Calculated properties

## LaNi4P3 (P4/mmm)
r²SCAN results
volume: 14.6 Å³/atom

## Na2BaOTe (P4/mmm)
r2SCAN+rVV10 results
mean electron mass: 0.40 m_e